{"formula": "H-covered Si(001)-(2×1) with unrebonded SB step edges, apart from the reacting sites", "case": "reaction Si2H5* + H* → SiH2* + SiH4(g) (elimination from an adsorbed fragment; the group's SiH3 leaves with the other site's H) at two neighbouring atoms of a step's edge (Si-Si2H5 and Si-H), surface supercell of 4.73 nm²", "xc": "transition-state theory on rev-vdW-DF2//r2SCAN+rVV10", "remark": "not checked against measurements", "log k (base 10, s⁻¹), 400 °C": -5.4, "log k (base 10, s⁻¹), 600 °C": -1.1, "log k (base 10, s⁻¹), 800 °C": 1.6, "log k (base 10, s⁻¹), 1000 °C": 3.4}